At the r²SCAN with HSE06 band edges level, Na3BP2 (space group P21/c, monoclinic) shows a Fermi-level limit for hole doping measured upward from the top of the valence band of 0.88 eV and a depth of the n-type pinning level below EC of 0.33 eV.
According to r2SCAN meta-GGA, As in dilute solid solution in A15 triniobium aluminide (remark: it replaces Al; with a chemical potential of -1.05 eV for the replaced atom) has an enthalpy of solution from the pure element of -1.79 eV.
According to r2SCAN meta-GGA, D024 ThPd3 has a volume per atom of 18.5 Å³ per atom.
According to r²SCAN with HSE06 band edges, O_i in Ba2CaPd3O6 (space group Fmmm, orthorhombic) (defect formation energy minimized over growth conditions) (remark: further charges may be stable) has a midgap formation energy of 1.28 eV.